Calculated properties

formula, case, method, remark, result
"ZrO2:Ti (Pca2₁, Ti on 6.25% of cation sites)", "clamped to the polar phase's (001) plane at -2% biaxial strain, in its own lowest orientation, one quasi-random Zr30Ti2O64 cell", r²SCAN+rVV10, -, effective coordination number of Ti 5.6; mean bond length of Ti 2.001 Å; effective coordination number of Zr 6.7; mean bond length of Zr 2.143 Å; effective coordination number of O 3.3; mean bond length of O 2.130 Å
P21/c monoclinic phase of HfO2 with Ti dopants occupying 6.25% of cation sites, "clamped to the polar phase's (111) plane at -2% biaxial strain, in its own lowest orientation, one quasi-random Hf30Ti2O64 cell", r²SCAN+rVV10, the monoclinic phase is strongly distorted, effective coordination number of Ti 5.3; mean bond length of Ti 1.954 Å; effective coordination number of Hf 6.4; mean bond length of Hf 2.105 Å; effective coordination number of O 3.2; mean bond length of O 2.098 Å
antipolar orthorhombic (Pbca) Hf0.5Zr0.5O2 with Ti on 6.25% of the cation sites, "clamped to the polar phase's (001) plane at -3% biaxial strain, in its own lowest orientation, one quasi-random Hf15Zr15Ti2O64 cell", r²SCAN+rVV10, -, effective coordination number of Ti 6.4; mean bond length of Ti 2.038 Å; effective coordination number of Hf 6.8; mean bond length of Hf 2.127 Å; effective coordination number of Zr 6.8; mean bond length of Zr 2.139 Å